First-principles data

HSE06 on r²SCAN geometries gives an O atom (bonded to 1 In and 3 Ga; 3.30 Å from the defect) at an O vacancy (charge 0; the missing O was bonded to 1 In and 2 Ga; nearest metals In at 1.6 Å, Ga at 1.7 Å, Ga at 2.1 Å, Ga at 3.5 Å and Ga at 3.7 Å) in amorphous In-Ga-Zn-O (In:Ga:Zn = 1:2:1) (remark: such values missed their lab check; a learned potential made the glass) a ¹⁷O quadrupole coupling C_Q (eQV_zz/h) of -2.57 MHz.

HSE06 on r²SCAN geometries gives an O atom (bonded to 1 Ga and 3 Zn at 1.87 to 2.12 Å) in amorphous In-Ga-Zn oxide (In:Ga:Zn = 1:3:2) (defect-free, quenched sample 4) (remark: such values missed their lab check; a learned potential made the glass) a ¹⁷O quadrupole coupling C_Q (eQV_zz/h) of 1.87 MHz.

LAK on r²SCAN geometries gives an O atom (bonded to 1 In, 1 Ga and 1 Zn; 3.03 Å from the defect) at interstitial H (charge -1; as H on metal; nearest metals Ga at 1.6 Å, In at 2.6 Å, Zn at 2.7 Å, In at 3.4 Å and Ga at 3.6 Å) in amorphous InGaZnO4 of low density (4.75 g/cm³) (remark: such values missed their lab check; a learned potential made the glass; usually not the lowest form at this charge) a ¹⁷O quadrupole coupling C_Q (eQV_zz/h) of 4.58 MHz.

HSE06 on r²SCAN geometries predicts that an O atom (bonded to 4 In; 3.54 Å from the defect) at interstitial H (charge -1; as a hydroxyl; nearest metals In at 2.7 Å, In at 2.7 Å, In at 2.8 Å, In at 3.0 Å and In at 3.1 Å) in amorphous In2O3 (remark: such values missed their lab check; a learned potential made the glass; it may ionize in a larger cell; metals trap two of the electrons, and in HSE06 such forms are almost never as stable as charge +1) has a ¹⁷O quadrupole coupling C_Q (eQV_zz/h) of 2.38 MHz.

LAK on r²SCAN geometries gives an O atom (bonded to 1 In and 3 Zn; 2.71 Å from the defect) at an O vacancy holding one H (charge -1; as H on metal; the missing O was bonded to 1 In and 3 Zn; nearest metals Zn at 1.5 Å, Zn at 1.8 Å, In at 2.0 Å, Zn at 2.5 Å and Zn at 3.1 Å) in amorphous ternary oxide containing indium and zinc in a mole ratio of 1 to 3 (remark: such values missed their lab check; a learned potential made the glass; it may ionize in a larger cell; metals trap two of the electrons, and in HSE06 such forms are almost never as stable as charge +1) a ¹⁷O quadrupole coupling C_Q (eQV_zz/h) of 1.39 MHz.

r2SCAN meta-GGA predicts that an O atom (bonded to 3 In and 1 Zn; 2.91 Å from the defect) at interstitial H (charge +1; as a hydroxyl; nearest metals Zn at 2.3 Å, Zn at 2.6 Å, Zn at 2.7 Å, In at 2.8 Å and In at 2.8 Å) in amorphous In-Ga-Zn-O (In:Ga:Zn = 4:2:3) (remark: such values missed their lab check; a learned potential made the glass) has a ¹⁷O quadrupole coupling C_Q (eQV_zz/h) of 1.68 MHz and a ηQ of 0.53.

HSE06 on r²SCAN geometries gives an O atom (bonded to 2 In and 1 Ga; 3.49 Å from the defect) at an O vacancy (charge 0; the missing O was bonded to 2 In and 2 Ga; nearest metals In at 2.0 Å, In at 2.0 Å, Ga at 2.1 Å, Ga at 2.5 Å and Ga at 3.1 Å) in amorphous ternary oxide containing indium and gallium in a mole ratio of 1 to 5 (remark: such values missed their lab check; a learned potential made the glass) a ¹⁷O quadrupole coupling C_Q (eQV_zz/h) of 5.31 MHz.

LAK on r²SCAN geometries gives an O atom (bonded to 2 In and 2 Zn; 3.02 Å from the defect) at interstitial H (charge -1; as a hydroxyl; nearest metals Zn at 2.4 Å, In at 2.5 Å, In at 2.6 Å, In at 2.9 Å and In at 3.1 Å) in amorphous In-Ga-Zn oxide (In:Ga:Zn = 5:1:3) (remark: such values missed their lab check; a learned potential made the glass; it may ionize in a larger cell; metals trap two of the electrons, and in HSE06 such forms are almost never as stable as charge +1; includes a lasting rearrangement of the glass) a ¹⁷O quadrupole coupling C_Q (eQV_zz/h) of 3.66 MHz.

r2SCAN meta-GGA gives an O atom (bonded to 3 Ga; 2.15 Å from the defect) at an O vacancy (charge 0; the missing O was bonded to 3 Ga; nearest metals Ga at 1.3 Å, Ga at 1.7 Å, Ga at 2.4 Å, Ga at 3.3 Å and Ga at 3.7 Å) in Ga2O3 in the amorphous phase (remark: such values missed their lab check; a learned potential made the glass) a ¹⁷O quadrupole coupling C_Q (eQV_zz/h) of 6.17 MHz and a ηQ of 0.37.

r2SCAN meta-GGA gives an O atom (bonded to 1 In and 2 Ga; 3.89 Å from the defect) at an O vacancy holding one H (charge +1; as H on metal; the missing O was bonded to 1 In, 1 Ga and 1 Zn; nearest metals Ga at 1.8 Å, In at 2.3 Å, Zn at 2.6 Å, Ga at 3.3 Å and Zn at 3.5 Å) in amorphous In-Ga-Zn oxide (In:Ga:Zn = 2:1:1) (remark: such values missed their lab check; a learned potential made the glass) a ¹⁷O quadrupole coupling C_Q (eQV_zz/h) of 5.03 MHz and a ηQ of 0.20.

r²SCAN with semicore states gives an O atom (bonded to 3 In and 1 Ga at 2.06 to 2.22 Å) in amorphous ternary oxide containing indium and gallium in a mole ratio of 3 to 1 (defect-free, quenched sample 2) (remark: such values missed their lab check; a learned potential made the glass) a ¹⁷O quadrupole coupling C_Q (eQV_zz/h) of -2.78 MHz.

LAK on r²SCAN geometries predicts that an O atom (bonded to 3 In and 1 Ga; 3.28 Å from the defect) at an O vacancy holding one H (charge +1; as H on metal; the missing O was bonded to 1 In, 1 Ga and 2 Zn; nearest metals Zn at 2.0 Å, Zn at 2.0 Å, Ga at 2.2 Å, In at 2.9 Å and Zn at 3.1 Å) in amorphous In-Ga-Zn oxide (In:Ga:Zn = 2:1:2) (remark: such values missed their lab check; a learned potential made the glass; includes a lasting rearrangement of the glass) has a ¹⁷O quadrupole coupling C_Q (eQV_zz/h) of 2.94 MHz.

HSE06 on r²SCAN geometries gives an O atom (bonded to 3 Ga; 2.94 Å from the defect) at interstitial H (charge -1; as a hydroxyl; nearest metals Ga at 2.4 Å, Zn at 2.4 Å, Ga at 2.7 Å, Ga at 2.9 Å and Ga at 2.9 Å) in amorphous ternary oxide containing gallium and zinc in a mole ratio of 2 to 1 (remark: such values missed their lab check; a learned potential made the glass; metals trap two of the electrons, and in HSE06 such forms are almost never as stable as charge +1; includes a lasting rearrangement of the glass) a ¹⁷O quadrupole coupling C_Q (eQV_zz/h) of 4.88 MHz.

LAK on r²SCAN geometries predicts that an O atom (bonded to 4 In; 3.20 Å from the defect) at an O vacancy holding one H (charge +1; as H on metal; the missing O was bonded to 3 In and 1 Zn; nearest metals Zn at 1.7 Å, In at 2.2 Å, In at 2.5 Å, In at 2.6 Å and In at 3.4 Å) in amorphous In-Ga-Zn-O (In:Ga:Zn = 3:1:2) (remark: such values missed their lab check; a learned potential made the glass; includes a lasting rearrangement of the glass) has a ¹⁷O quadrupole coupling C_Q (eQV_zz/h) of 1.52 MHz.

HSE06 on r²SCAN geometries gives an O atom (bonded to 2 In, 1 Ga and 1 Zn; 2.62 Å from the defect) at interstitial H (charge -1; as H on metal; nearest metals Zn at 1.8 Å, In at 1.8 Å, Ga at 2.5 Å, Ga at 3.1 Å and In at 3.2 Å) in amorphous In-Ga-Zn-O (In:Ga:Zn = 2:2:1) (remark: such values missed their lab check; a learned potential made the glass; usually not the lowest form at this charge; the sign means little, as η is near 1) a ¹⁷O quadrupole coupling C_Q (eQV_zz/h) of 2.79 MHz.

HSE06 on r²SCAN geometries predicts that an O atom (bonded to 4 Zn; 3.15 Å from the defect) at interstitial H (charge +1; as a hydroxyl; nearest metals Zn at 2.4 Å, Zn at 2.4 Å, Zn at 2.4 Å, Zn at 2.5 Å and Zn at 2.5 Å) in amorphous ternary oxide containing indium and zinc in a mole ratio of 1 to 5 (remark: such values missed their lab check; a learned potential made the glass) has a ¹⁷O quadrupole coupling C_Q (eQV_zz/h) of 2.61 MHz.

HSE06 on r²SCAN geometries predicts that an O atom (bonded to 1 In and 3 Zn; 3.13 Å from the defect) at an O vacancy holding one H (charge +1; as H on metal; the missing O was bonded to 1 In, 1 Ga and 2 Zn; nearest metals Zn at 1.9 Å, Zn at 1.9 Å, In at 2.3 Å, Ga at 2.9 Å and Ga at 3.6 Å) in amorphous In-Ga-Zn-O (In:Ga:Zn = 1:1:2) (remark: such values missed their lab check; a learned potential made the glass) has a ¹⁷O quadrupole coupling C_Q (eQV_zz/h) of 2.30 MHz.

LAK on r²SCAN geometries gives an O atom (bonded to 3 In and 1 Ga; 2.61 Å from the defect) at interstitial H (charge -1; as H on metal; nearest metals In at 1.9 Å, In at 1.9 Å, Ga at 2.5 Å, Ga at 2.6 Å and In at 3.2 Å) in amorphous ternary oxide containing indium and gallium in a mole ratio of 2 to 1 (remark: such values missed their lab check; a learned potential made the glass; usually not the lowest form at this charge; includes a lasting rearrangement of the glass) a ¹⁷O quadrupole coupling C_Q (eQV_zz/h) of -2.51 MHz.

HSE06 on r²SCAN geometries gives an O atom (bonded to 4 Zn; 3.16 Å from the defect) at an O vacancy (charge 0; the missing O was bonded to 1 Ga and 3 Zn; nearest metals Ga at 1.6 Å, Zn at 1.6 Å, Zn at 1.9 Å, Zn at 2.5 Å and Zn at 3.3 Å) in amorphous In-Ga-Zn-O (In:Ga:Zn = 1:3:6) (remark: such values missed their lab check; a learned potential made the glass) a ¹⁷O quadrupole coupling C_Q (eQV_zz/h) of 2.26 MHz.

r2SCAN meta-GGA gives an O atom (neighbours In at 2.05 Å (which has 4 O), In at 2.07 Å (5 O), In at 2.11 Å (5 O); 2.75 Å from the defect) at an O vacancy (charge 0; the missing O was bonded to 3 In; nearest metals In at 1.9 Å, In at 2.5 Å, In at 2.5 Å, In at 3.1 Å and In at 3.3 Å) in amorphous In-Zn oxide (In:Zn = 5:1) (remark: such values missed their lab check; a learned potential made the glass; it may ionize in a larger cell) a ¹⁷O quadrupole coupling C_Q (eQV_zz/h) of 4.87 MHz and a ηQ of 0.15.

r2SCAN meta-GGA predicts that an O atom (bonded to 3 In; 2.10 Å from the defect) at an O vacancy (charge +2; the missing O was bonded to 3 In and 1 Zn; nearest metals In at 2.1 Å, Zn at 2.5 Å, In at 2.6 Å, In at 2.6 Å and In at 3.5 Å) in amorphous ternary oxide containing indium and zinc in a mole ratio of 1 to 1 (remark: such values missed their lab check; a learned potential made the glass; includes a lasting rearrangement of the glass) has a ¹⁷O quadrupole coupling C_Q (eQV_zz/h) of 4.76 MHz and a ηQ of 0.48.

HSE06 on r²SCAN geometries predicts that an O atom (bonded to 3 Ga; 3.82 Å from the defect) at interstitial H (charge -1; as H on metal; nearest metals Ga at 1.5 Å, Ga at 1.8 Å, Ga at 3.0 Å, Ga at 3.1 Å and Ga at 3.2 Å) in amorphous ternary oxide containing gallium and zinc in a mole ratio of 5 to 1 (remark: such values missed their lab check; a learned potential made the glass; usually not the lowest form at this charge) has a ¹⁷O quadrupole coupling C_Q (eQV_zz/h) of 4.58 MHz.

LAK on r²SCAN geometries gives an O atom (bonded to 2 Ga and 2 Zn; 3.19 Å from the defect) at an O vacancy (charge 0; the missing O was bonded to 1 In, 1 Ga and 2 Zn; nearest metals Ga at 1.6 Å, Zn at 1.7 Å, In at 2.4 Å, Zn at 2.6 Å and Zn at 3.3 Å) in amorphous In-Ga-Zn-O (In:Ga:Zn = 1:1:4) (remark: such values missed their lab check; a learned potential made the glass) a ¹⁷O quadrupole coupling C_Q (eQV_zz/h) of -1.98 MHz.

r2SCAN meta-GGA gives an O atom (bonded to 3 In and 1 Ga; 2.94 Å from the defect) at an O vacancy holding one H (charge -1; as H on metal; the missing O was bonded to 2 In and 1 Ga; nearest metals Ga at 1.9 Å, In at 2.2 Å, In at 2.5 Å, In at 3.5 Å and In at 3.7 Å) in amorphous In-Ga-Zn-O (In:Ga:Zn = 3:1:1) (remark: such values missed their lab check; a learned potential made the glass; it may ionize in a larger cell; metals trap two of the electrons, and in HSE06 such forms are almost never as stable as charge +1) a ¹⁷O quadrupole coupling C_Q (eQV_zz/h) of -2.07 MHz and a ηQ of 0.45.

LAK on r²SCAN geometries predicts that an O atom (bonded to 2 In, 1 Ga and 1 Zn; 3.57 Å from the defect) at interstitial H (charge +1; as a hydroxyl; nearest metals Ga at 2.4 Å, In at 2.6 Å, In at 2.7 Å, In at 2.8 Å and In at 3.1 Å) in amorphous In-Ga-Zn-O (In:Ga:Zn = 2:1:3) (remark: such values missed their lab check; a learned potential made the glass) has a ¹⁷O quadrupole coupling C_Q (eQV_zz/h) of -3.22 MHz.

r2SCAN meta-GGA gives an O atom (bonded to 3 In; to 4 In without the defect; 2.24 Å from the defect) at an O vacancy (charge +2; the missing O was bonded to 3 In; nearest metals In at 1.9 Å, In at 2.2 Å, In at 2.6 Å, In at 3.5 Å and In at 3.7 Å) in amorphous In-Ga-Zn-O (In:Ga:Zn = 10:1:1) (remark: such values missed their lab check; a learned potential made the glass; the structure isn't a minimum in HSE06; includes a lasting rearrangement of the glass; the sign means little, as η is near 1) a ¹⁷O quadrupole coupling C_Q (eQV_zz/h) of -4.28 MHz and a ηQ of 0.92.

r²SCAN with semicore states gives an O atom (bonded to 3 In at 2.03 to 2.10 Å) in amorphous In-Ga-Zn-O (In:Ga:Zn = 1:4:1) (defect-free, quenched sample 2) (remark: such values missed their lab check; a learned potential made the glass) a ¹⁷O quadrupole coupling C_Q (eQV_zz/h) of 6.24 MHz.

HSE06 on r²SCAN geometries predicts that an O atom (bonded to 3 In and 1 Zn; 2.61 Å from the defect) at an O vacancy (charge +2; the missing O was bonded to 2 In and 2 Zn; nearest metals Zn at 2.0 Å, Zn at 2.4 Å, In at 2.4 Å, In at 2.7 Å and Zn at 3.0 Å) in amorphous In-Ga-Zn-O (In:Ga:Zn = 5:1:6) (remark: such values missed their lab check; a learned potential made the glass) has a ¹⁷O quadrupole coupling C_Q (eQV_zz/h) of 1.77 MHz.